[r2SCAN] tetragonal Ti13Ta2NbN16 in #123: calculated E_gap = 0.00 eV
[r2SCAN] triclinic MgPtAl2O6 in #2: calculated E_gap = 2.56 eV